First-principles data

Within r2SCAN, CeIrGeO (space group P4/nmm) is found to have a V/N of 17.3 Å³ per atom. A F_i center in Ca4Pd3Cu (space group Pmm2) was studied in r2SCAN, where its interstitial fluorine binding energy equals 5.00 eV, its relaxation volume of one F interstitial equals 5.5 Å^3 and its change in total magnetic moment of the cell on adding one F atom equals 0.00 Bohr magnetons. NaBaSn (space group Imm2) was studied in r2SCAN, where its calculated E_g equals 0.09 eV. Within HSE06, potassium tetraperoxotantalate (K3Ta(O2)4) (space group I-42m) is found to have an E_f of -1.44 eV atom⁻¹. Sr8Ga7(100) surface (space group P2_13) was studied in r2SCAN, where its γ_surf equals 0.61 J m-2. Within r2SCAN, Sc4CoNi2 (space group R-3m) is found to have an E_f of -0.32 eV atom⁻¹. Within r2SCAN, NbPtGe (space group Pnma) is found to have an E_f of -0.58 eV atom⁻¹. Nb on W's site in W3MoSe8 (space group P-6m2) was studied in the study of a defect (r2SCAN+rVV10, against HSE06's band edges), where its defect formation energy E_f (E_F at midgap, most favorable chemical potentials) equals -0.25 eV. Within a calculation of effective masses (r2SCAN on HSE06's structure, without spin-orbit coupling), ordered Mg0.8Hg0.2S (space group Cmc2_1) is found to have an energy separation to the next band at the valence band maximum of 0.03 eV. Li3BiSiO5 (space group Pna2_1) was studied in r2SCAN, where its E_f equals -2.22 eV atom⁻¹. Within r2SCAN, Tc7Fe3 (space group P2_1) is found to have a minimum site-exchange energy of two unlike atoms of 0.09 eV. Within r2SCAN, Eu3Au (space group Pnma) is found to have a magnetic moment per atom of 5.69 μB/atom.